First-principles data

According to SOGGA11, Zr2AuAl3 in R-3m, No. 166 has a 589 nm reflectivity of 52.47 %, an optical constant n at 589 nm of 3.324, a k at 589 nm of 3.046, an optical constant n at 193 nm of 1.179 and a k at 193 nm of 2.506.
According to WC+SOC, Ti2S in P63/mmc has an electronic density of states near the Fermi level (within about 0.2 eV) of 0.732 states/eV per atom.
At the GGA-PBEsol level, SnGeSi6 in I-4 (+2.4% biaxial strain in the (100) plane) shows a volume per atom of 22.5 Å³ per atom.
At the GGA-PBEsol level, FeCoNi5 in R3m, No. 160 shows a magnetization M of 1.02 μB/atom.
According to GGA-PBEsol, Cd4La3LuPd8 in R-3m has a volume per atom of 20.6 Å³ per atom.
At the GGA-PBEsol level, anti-K2NiF4-type Ca4As2O shows a computed E_g^dir of 1.329 eV.
At the HSE level, CuAg5As2S8 in C2 (at 2 GPa) shows a computed E_g^dir of 1.676 eV.
At the BEEF-vdW level, r-boron monosulfide in R-3m, No. 166 shows an E_f of -0.44 eV/atom.
According to SG4, ScCu7O12 in Im-3 (on the lattice of YCu7O12) has an electronic density of states near the Fermi level (within about 0.4 eV) of 0.449 states/eV per atom.
According to rev-vdW-DF2, CuAs2O6 in P-1, No. 2 (-2.4% uniaxial strain along [010]) has a computed VBM–CBM gap of 0.69 eV.
According to rev-vdW-DF2, L10 AuCu in P4/mmm has an electronic density of states near the Fermi level (within about 0.2 eV) of 0.303 states/eV per atom and an average electron speed at the Fermi level of 11.18 10⁵ m/s.
At the AM05 level, Hf10Si6C in P-31m (remark: doubtful: it includes the strain energy of another functional's geometry) shows an E_f of -0.90 eV/atom.
According to DFT-LDA, C6H4F4Br2N2 in P-1, No. 2 (remark: doubtful) has a hole effective mass m_h* harmonically averaged over directions of 1.403 m_e.
According to r²SCAN+rVV10, Sn3Sc6Te11Se in Cm, No. 8 has a mean bond length between the Sc site and its 6 nearest neighbours of 2.948 Å.
According to r²SCAN, ZrS in P63/mmc has an electronic density of states near the Fermi level (within about 0.2 eV) of 0.384 states/eV per atom, an average electron speed at the Fermi level of 4.033 10⁵ m/s and an energy per atom referenced to the P4/nmm structure of -89.86 meV per atom.
According to PBE0@PBE, Rb2Sn2O3 in R-3m, No. 166 (+1.2% shear strain between [1-100] and [0001]) has a computed E_g^dir of 2.331 eV.
At the SCAN+rVV10 level, PtZnC4N4 in P4_2/mcm, No. 132 (at 3 GPa) shows a hole effective mass m_h* harmonically averaged over directions of 7.634 m_e.
According to GGA-PBEsol, SnGe8C in R3m (remark: doubtful: the k-mesh, or the interpolation on it, may be too coarse) has an electronic density of states near the Fermi level (within about 0.2 eV) of 0.105 states/eV per atom.
According to WC, ScPt7 in Fm-3m (remark: doubtful) has an electronic density of states near the Fermi level (within about 0.2 eV) of 1.015 states/eV per atom.
At the MACE-MPA-0 (machine-learned potential) level, VNi6Si in P4/mmm, No. 123 shows a min. optical phonon freq. at Γ (imag. as negative) of 133.5 cm-1.
According to Stillinger-Weber (force field), Cd2Zn4S2TeSe3 in Cm, No. 8 (+1% uniaxial strain along [001]) has an energy relative to the unstrained structure of 0.714 meV per atom and a uniaxial stress (+ tensile, − compressive) of 0.924 GPa.
According to r²SCAN, Cu2Te2Se in C2/m, No. 12 has a volume per atom of 22.1 Å³ per atom.
At the r²SCAN level, BaNa6Sb in R-3m, No. 166 shows an E_f of -0.18 eV/atom.
At the MACE-MPA-0 (machine-learned potential) level, FeRhAg in P4/nmm (remark: not the ground state) shows an E_f of 0.14 eV/atom.